With PBEsol, we obtain for MgSnN2 [I-42d] a lowest optical-branch frequency at the BZ center (negative for an imaginary mode) of 161.9 cm-1.
With PBEsol, we obtain for KCaSbI6 [P312] a lowest optical-branch frequency at the BZ center (negative for an imaginary mode) of 10.44 cm-1, an average ε_∞ of 4.389, a polarization-averaged long-wavelength refractive index of 2.095 and a birefringence n_∥ − n_⊥ relative to the optic axis of -0.147.
Calculations on Hf6Zr2N [Fm-3m] with PBEsol yield a lowest optical-branch frequency at the BZ center (negative for an imaginary mode) of 48.61 cm-1.
Calculations on Pb4SnSSe4 [C2/m] with PBEsol yield a lowest optical-branch frequency at the BZ center (negative for an imaginary mode) of 41.34 cm-1.
Calculations on tetragonal Nb₂Hf₃C₃N₂ [I4/mmm] with MACE-MPA-0 (machine-learned potential) yield a lowest optical-branch frequency at the BZ center (negative for an imaginary mode) of 90.64 cm-1.
Calculations on rhombohedral PdRh₂Ru [R3̄m] with PBEsol yield a lowest optical-branch frequency at the BZ center (negative for an imaginary mode) of 80.63 cm-1.
Calculations on monoclinic Mo₂SSeTe₂ [Cm] with rVV10 yield a lowest optical-branch frequency at the BZ center (negative for an imaginary mode) of 85.71 cm-1.
Calculations on Cr2TaNbC4 [R-3m] with SevenNet-0 (machine-learned potential) yield a lowest optical-branch frequency at the BZ center (negative for an imaginary mode) of 61.26 cm-1.
Calculations on hexagonal PdZrSi [P6̄2m] with PET-OMat-S (machine-learned potential) yield a lowest optical-branch frequency at the BZ center (negative for an imaginary mode) of 91.65 cm-1.
Calculations on monoclinic Ga₂InBaGe [C2] with PBEsol yield a lowest optical-branch frequency at the BZ center (negative for an imaginary mode) of 62.08 cm-1.
Calculations on rhombohedral Ni₃Pt₂Co₂ [R3m] with EAM (force field) yield a lowest optical-branch frequency at the BZ center (negative for an imaginary mode) of 37.42 cm-1.
Calculations on tetragonal Cu₃Ba₂Se₂O₂ [I4/mmm] with MACE-MPA-0 (machine-learned potential) yield a lowest optical-branch frequency at the BZ center (negative for an imaginary mode) of -55.97 cm-1.
With LDA, we obtain for rhombohedral Mo₂TaTi₂ [R3̄m] a lowest optical-branch frequency at the BZ center (negative for an imaginary mode) of 157.4 cm-1.
Calculations on tetragonal Ag₄HfSc [P4/mmm] with PBEsol yield a lowest optical-branch frequency at the BZ center (negative for an imaginary mode) of 88.04 cm-1.
With MEAM (force field), we obtain for rhombohedral Ni₄Co₃Fe [R3m] a lowest optical-branch frequency at the BZ center (negative for an imaginary mode) of 56.65 cm-1.
Calculations on tetragonal SnPt₂MgSr [I4̄m2] with PBEsol yield a lowest optical-branch frequency at the BZ center (negative for an imaginary mode) of 86.41 cm-1.
With PBEsol, we obtain for orthorhombic Au₂RhNb₂ [Immm] a lowest optical-branch frequency at the BZ center (negative for an imaginary mode) of 57.32 cm-1.
With PBEsol, we obtain for VMnAl2 [F-43m] a lowest optical-branch frequency at the BZ center (negative for an imaginary mode) of 212.2 cm-1.
Calculations on monoclinic Pb₆S₅Te [P2/m] with MACE-MPA-0 (machine-learned potential) yield a lowest optical-branch frequency at the BZ center (negative for an imaginary mode) of -50.76 cm-1.
Calculations on hexagonal V₆HfGe₆ [P6/mmm] with PET-MAD-S 1.6 (machine-learned potential) yield a lowest optical-branch frequency at the BZ center (negative for an imaginary mode) of 102.2 cm-1.
With SevenNet-l3i5 (machine-learned potential), we obtain for monoclinic Cu₂NiRh [C2/m] a lowest optical-branch frequency at the BZ center (negative for an imaginary mode) of 99.58 cm-1.
Calculations on LaPtAlSi2 [I4mm] with PET-OMAD-S (machine-learned potential) yield a lowest optical-branch frequency at the BZ center (negative for an imaginary mode) of 61.43 cm-1.
Calculations on cubic PbRhZrLi [F4̄3m] with PBEsol yield a lowest optical-branch frequency at the BZ center (negative for an imaginary mode) of 148.2 cm-1.
With PBEsol, we obtain for La3AlO [Cmcm] a lowest optical-branch frequency at the BZ center (negative for an imaginary mode) of 62.32 cm-1.
With SevenNet-0 (machine-learned potential), we obtain for Ti3Co [Imm2] (remark: doubtful: it relaxed to a cell whose proportions differ from the given one's by over 8%) a lowest optical-branch frequency at the BZ center (negative for an imaginary mode) of 77.89 cm-1.
With rVV10, we obtain for orthorhombic BiNiZr [Cmcm] a lowest optical-branch frequency at the BZ center (negative for an imaginary mode) of 36.19 cm-1.
With MACE-MPA-0 (machine-learned potential), we obtain for FeCo5Ga6 [Immm] a lowest optical-branch frequency at the BZ center (negative for an imaginary mode) of 105.0 cm-1.
Calculations on Sn2GeSi [P21/m] with SevenNet-0+D3(BJ) (machine-learned potential) yield a lowest optical-branch frequency at the BZ center (negative for an imaginary mode) of 39.63 cm-1.
Calculations on hexagonal NiCaSi₂ [P6₃/mmc] with SevenNet-0 (machine-learned potential) yield a lowest optical-branch frequency at the BZ center (negative for an imaginary mode) of 62.78 cm-1.
Calculations on FeIr2Ni8 [C2/m] with r2SCAN (remark: doubtful) yield a lowest optical-branch frequency at the BZ center (negative for an imaginary mode) of 121.1 cm-1.
With PET-OMat-S (machine-learned potential), we obtain for rhombohedral Sn₂Pd₃Sc₂ [R3m] a lowest optical-branch frequency at the BZ center (negative for an imaginary mode) of 59.92 cm-1.
Calculations on CoPt4 [R-3m] with r2SCAN yield a lowest optical-branch frequency at the BZ center (negative for an imaginary mode) of 42.34 cm-1.